First-principles data

[r²SCAN] N on O's site in amorphous InGaZnO4, at an O site originally bonded to Zn at 1.97 Å, In at 2.06 Å, In at 2.20 Å, In at 2.21 Å (remark: a learned potential made the glass; not checked against measurements, and a related check on crystals missed; a single hole may be bound too weakly; one site in one model; the holes would rather be in the valence band): transition level below conduction band (+1/0) = 1.60 eV, transition level above valence band (+1/0) = -0.35 eV